DFT results

PBEsol+DMFT at 600 K with a fixed double counting, paramagnetic, with an assumed rate for phonons run on Cu2NiCo in P-6m2, No. 187, double counting: fixed, bands: pbesol, kelvin: 600 finished: paramagnet's resistivity at 600 K by DMFT = 47 μΩ cm
r2SCAN+DMFT at 600 K with J = 1.2 eV and a fixed double counting, paramagnetic, with an assumed rate for phonons run on L12-ordered Pt3Co, j: 1.2, double counting: fixed, bands: r2scan, kelvin: 600 (remark: with mostly assumed scattering) finished: paramagnet's resistivity at 600 K by DMFT = 32 μΩ cm, paramagnet's Seebeck coefficient at 600 K by DMFT = 4 μV/K
r2SCAN+DMFT at 600 K with J = 1.2 eV and a fixed double counting, paramagnetic, with an assumed rate for phonons run on Mn3SbN (manganese antimony nitride) in P-4m2, No. 115, j: 1.2, double counting: fixed, bands: r2scan, kelvin: 600 finished: paramagnet's resistivity at 600 K by DMFT = 3341 μΩ cm
r2SCAN+DMFT at 600 K, paramagnetic, with an assumed rate for phonons run on SrLaTiO4 in I4mm, double counting: following, bands: r2scan, kelvin: 600 (remark: with mostly assumed scattering) finished: paramagnet's resistivity at 600 K by DMFT = 179 μΩ cm
r2SCAN+DMFT at 600 K with U = 5.3 eV and J = 0.67 eV, paramagnetic, with an assumed rate for phonons run on VRu2O6 in P4_2/mnm, No. 136, u: 5.3, j: 0.67, double counting: following, bands: r2scan, kelvin: 600 (remark: with mostly assumed scattering) finished: paramagnet's resistivity at 600 K by DMFT = 166 μΩ cm
r2SCAN+DMFT at 600 K with J = 1.15 eV and a fixed double counting, paramagnetic, with an assumed rate for phonons run on Fe5Ge6Te6 in P-3m1, No. 164, j: 1.15, double counting: fixed, bands: r2scan, kelvin: 600 finished: paramagnet's resistivity at 600 K by DMFT = 354 μΩ cm, paramagnet's Seebeck coefficient at 600 K by DMFT = 17 μV/K
r2SCAN+DMFT at 600 K with J = 0.95 eV and a fixed double counting, paramagnetic, with an assumed rate for phonons run on Zn3Fe in P6_3/mmc, No. 194, j: 0.95, double counting: fixed, bands: r2scan, kelvin: 600 finished: paramagnet's resistivity at 600 K by DMFT = 144 μΩ cm
r2SCAN+DMFT at 600 K with J = 0.93 eV and a fixed double counting, paramagnetic, with an assumed rate for phonons run on Al3Ni2Mn in P-3m1, No. 164, j: 0.93, double counting: fixed, bands: r2scan, kelvin: 600 finished: paramagnet's resistivity at 600 K by DMFT = 151 μΩ cm, paramagnet's Seebeck coefficient at 600 K by DMFT = -12 μV/K
r2SCAN+DMFT at 600 K with U = 8.5 eV and a fixed double counting, paramagnetic, with an assumed rate for phonons run on MnGe5Te6Se in R3m, No. 160, u: 8.5, double counting: fixed, bands: r2scan, kelvin: 600 (remark: with mostly assumed scattering) finished: paramagnet's resistivity at 600 K by DMFT = 172 μΩ cm, paramagnet's Seebeck coefficient at 600 K by DMFT = 25 μV/K
r2SCAN+DMFT at 600 K with a fixed double counting, paramagnetic, with an assumed rate for phonons run on 9R-barium ruthenate, double counting: fixed, bands: r2scan, kelvin: 600 (remark: with mostly assumed scattering) finished: paramagnet's resistivity at 600 K by DMFT = 376 μΩ cm
r2SCAN+DMFT at 600 K with J = 1 eV and a fixed double counting, paramagnetic, with an assumed rate for phonons run on ErCoGe in P-62m, j: 1.0, double counting: fixed, bands: r2scan, kelvin: 600 (remark: with mostly assumed scattering) finished: paramagnet's resistivity at 600 K by DMFT = 130 μΩ cm